Calculated properties

Compound & Space group & Case & Functional & Remark & Result \\
\hline
Ti4Fe2As3 & Amm2, orthorhombic & (010)-oriented surface, 16.6 Å slab & r2SCAN & doubtful & density of states within about 0.2 eV of the Fermi level 0.532 states/eV per atom; spin polarisation near the Fermi level -30.77 %; largest spin moment on one atom 3.022 μB \\
CaLaAuCu & F-43m & neutral Au vacancy, 32-atom cell, from the pure elements & r²SCAN+SOC & doubtful: it includes the strain energy of another functional's geometry & formation energy 2.03 eV \\